Calculated properties

amorphous Al2O3 film surface with an areal OH density of 7.2/nm², MoO2Cl2 adsorbed on a full inhibitor layer of ethanethiol (bound by EtSH + OH* → C2H5S* + H2O; 4.5 per nm²), less one molecule per cell,, 1.11 nm² supercell by rev-vdW-DF2//r2SCAN+rVV10 (remark: not checked against measurements; one patch of a glass that a learned potential made; the slab has a lower form) => adsorption energy of the intact molecule, negative when bound -0.98 eV
4H-SiC (space group P63mc), interstitial Cr, with the pure elements as reservoirs by hybrid DFT (HSE06) (remark: a lower state may be missing; a hybrid suits this metal reservoir poorly; not checked against measurements) => formation energy with the Fermi level at midgap 5.51 eV, most stable charge state with the Fermi level at midgap 1 e, defect formation energy of the +3 charge state for E_F at the valence band edge 2.32 eV, defect formation energy of the +2 charge state for E_F at the valence band edge 2.79 eV, defect formation energy of the +1 charge state for E_F at the valence band edge 3.94 eV, defect formation energy of the 0 charge state for E_F at the valence band edge 6.38 eV
gas-phase reaction Mn(MeCp)(CO)3 → Mn(MeCp)(CO)2 + CO by a collision-limit estimate on ωB97M-V//PBE0-D3(BJ) (remark: not checked against measurements; unsure, as CCSD(T) disagrees; a ground state's spin is unsure) => upper bound on log10(k∞/s⁻¹) at 200 °C -0.8, upper bound on log10(k∞/s⁻¹) at 300 °C 2.7, upper bound on log10(k∞/s⁻¹) at 400 °C 5.1
CH2NH(ads) → CH2(ads) + NH(ads) on mixed-terminated (Al/Sc) Al3Sc(111) by optB88-vdW//rev-vdW-DF2 (remark: the same calculation in rev-vdW-DF2 missed its lab check) => energy barrier for the surface reaction from the adsorbed initial state 0.98 eV, E_TS relative to the gas-phase reactant -1.14 eV
Ru(chd)(CO)3 adsorbed on Ru/Si-terminated CsCl-type RuSi(110) precovered with 12.9 Si per nm², 1.7 nm² cell, chd: 1,3-cyclohexadiene by rev-vdW-DF2 => Bader charge on the adsorbate (net) -0.11 e, ΔΦ (after minus before adsorption) 0.26 eV, highest unscaled harmonic adsorbate frequency ω_max 3053 cm⁻¹
InGaZnO4 (R3m) containing 1.4×10²¹ cm⁻³ of Sn_In defects (11.1% of In sites), Ga and Zn on separate crystal planes, periodically arranged neutral dopants, cell fixed to the undoped r2SCAN one, spin-orbit interaction omitted by TASK on r2SCAN geometries (remark: not checked against measurements) => free electrons per dopant 1
Hf(OEt)4 adsorbed on amorphous SiO2 with 4.1 OH per nm², coverage 0.34 per nm², reacted: split into HfC6H15O3 (on O) and C2H5O (on Si), 1 Hf-O bond opened by RPBE-D3//r2SCAN+rVV10 (remark: the same calculation in r2SCAN+rVV10 missed its lab check; one small patch, and a learned potential made the glass; counts from the monomer, though the vapour can be largely dimers; the surface is metastable, as it has a lower form; other products may be lower) => reactive adsorption energy relative to the gas-phase molecule (negative = exothermic) -1.58 eV
F-covered TiN(100) at a coverage of 22.4 F atoms/nm², starting from the clean surface, reaction 1/2 F2(g) → F(surface), 0.71 nm² surface cell by r2SCAN+rVV10 (remark: not checked against measurements; a rebuilt layer, which a real surface needn't reach; the slab may be too thin) => integral reaction energy at this coverage, averaged from zero coverage -4.01 eV, mean energy of reaction for raising the coverage from 16.8 per nm² to this value -3.99 eV